[r2SCAN+U] NiMoO₄ (nickel molybdenum oxide) (Cmcm, no. 63): electron effective mass = 7.60 electron masses
[r2SCAN meta-GGA] intermetallic MnCo₅Pt₆ (P2/m, no. 10): magnetisation = 1.18 T, spin polarisation at Fermi level = -50 %
[r2SCAN meta-GGA] intermetallic CaLaMg₂Sn₂ (P-3m1, no. 164): mean interband ε2 from 800 to 2500 nm = 19
[r2SCAN+U] Ni₃Mn₂TiP₆O₂₄ (P1, no. 1): electron mass (at 20° from the normal to the bc plane) = 20 m_e
[r2SCAN meta-GGA] Zr₆IrGe₂ (zirconium iridium germanide) (P-62m, no. 189): interband ε2 (3 eV) = 14, interband ε2 (5 eV) = 10
[r2SCAN meta-GGA] BaNiUS₄ (barium nickel uranium sulfide) (P-1, no. 2): mean Bader basin volume (Ba) = 26.7 Å³, mean Bader basin volume (Ni) = 11.8 Å³, mean Bader basin volume (U) = 19.1 Å³, mean Bader basin volume (S) = 26.6 Å³
[r2SCAN meta-GGA] Ho2Zn(SO4)2(TeO3)2 (P-1): electron density of states mass = 3.6 m_e, effective density of conduction states at 300 K = 1.7e+20 per cm³, distance to the next conduction band = 0.31 eV, hole mass = 5.1 m_e, hole density of states mass = 7.1 m_e, effective density of valence states at 300 K = 4.7e+20 per cm³
[r2SCAN+rVV10] La₁₀Se₁₉ (lanthanum selenide) (P4₂/n, no. 86): formation energy = -2.10 eV per atom
[r2SCAN meta-GGA] intermetallic YMgAu (P-62m, no. 189): shear modulus = 25.2 GPa, Young's modulus = 68.1 GPa, Poisson ratio = 0.35, density = 7.58 g/cm³, hydrostatic bulk modulus = 76.5 GPa, universal anisotropy index = 1.3
[r2SCAN meta-GGA] Ba3AuZn3 (C2/m): plasma frequency = 2.29 eV, rms Fermi velocity = 2.90 ×10⁵ m/s, resistivity times mean free path = 29.3 ×10⁻¹⁶ Ω m², lowest plasma frequency = 1.68 eV, highest plasma frequency = 2.63 eV, resistivity times mean free path along best axis = 22.5 ×10⁻¹⁶ Ω m²
[r2SCAN meta-GGA] intermetallic Au₄In₃Sn (I4/mmm, no. 139): colour CIELAB (L*) = 94, colour CIELAB (a*) = -1, colour CIELAB (b*) = -1, colour CIELAB (C*) = 1
[r2SCAN+rVV10] Ba8PtN2 (C2/m): elastic constant (C44) = 4.7 GPa, elastic constant (C55) = 4.3 GPa, elastic constant (C66) = 4.3 GPa, elastic constant (C15) = 0.7 GPa, elastic constant (C25) = 1.9 GPa, elastic constant (C35) = 1.2 GPa